DFT results

| Crystal | Space group | Theory | Volume [A^3/atom] |
|---|---|---|---|
| Sn₇Pd₃Sb₂ | P3̄m1 | PBE | 25.3 |